Computed values

## MgCd₄ZnSe₆ in Pm, Cl replacing Se (site 2 of 6), 1/12 substitution
LDA results
calculated widest DOS gap near the Fermi level EF: 0.709 eV
calculated occupied-unoccupied gap: 0.000 eV